1. fluorinated (-111) facet of m-HfO2 carrying 18.3 F per square nanometre, reaction Hf(C2H5)3* + F* → Hf vacancy + HfF(C2H5)3(g) at a top Hf atom (originally bonded to 6 F; already out on the surface, 6.3 Å from its lattice site), restructured surface, 1.31 nm² supercell: rev-vdW-DF2//r2SCAN+rVV10 (remark: not checked against measurements; the surface has many rebuilt forms, and lower ones may exist; the surface is metastable, as it has a lower form) etch product desorption energy 1.96 eV